Calculated properties

When Ca4GeTe4S (space group I4) is calculated with r2SCAN, the volume is 30.4 Å³ per atom.
We ran rVV10 on triclinic TiTe3 (space group P-1) and found that its volume is 28.4 Å³ per atom.
When tetragonal Sc2Rh4TlAl (space group P4/mmm) is calculated with BEEF-vdW, the volume is 16.4 Å³ per atom.
When tetragonal Ca4In2Ga2P3N (space group I4mm) is calculated with PBEsol, the volume is 22.2 Å³ per atom.
When SnPbGe4Si10 (space group Amm2) is calculated with optB88-vdW, the volume is 23.3 Å³ per atom.
When Sn2GeTe4 (space group C2/m) is calculated with LDA, the volume is 29.9 Å³ per atom.
We ran PBEsol on tetragonal CsCaHF2 (space group P4/mmm) and found that its volume is 18.3 Å³ per atom.
When tetragonal ordered Si0.5Ge0.5O2 (space group I-4) is calculated with PET-OMAD-S (machine-learned potential), the volume is 15.5 Å³ per atom.
When monoclinic Te4BiAs3Cl4 (space group Cm) is calculated with HSE06+D3, the volume is 28.7 Å³ per atom.
We ran r2SCAN on tetragonal ordered Sr1.5Ca0.5CuSb (space group P-4m2) and found that its volume is 29.0 Å³ per atom.
We ran SevenNet-l3i5 (machine-learned potential) on orthorhombic Ta5Ru6Pt (space group Immm) and found that its volume is 15.8 Å³ per atom.
We ran PBEsol on kesterite CuAgZnSnS4 and found that its volume is 20.8 Å³ per atom.
When Hf2PdGe2 (space group P4/mbm) is calculated with PET-MAD-S 1.6 (machine-learned potential), the volume is 17.4 Å³ per atom.
When orthorhombic Ag2FeSnSeS3 (space group Pmn21) is calculated with PBEsol (remark: not the ground state), the volume is 22.7 Å³ per atom.
When SrNi2Ge2 (space group Fmmm) is calculated with r2SCAN, the volume is 17.8 Å³ per atom.
When tetragonal Y2Mn2ReNiSi4 (space group I-4) is calculated with PBEsol (remark: doubtful), the volume is 15.5 Å³ per atom.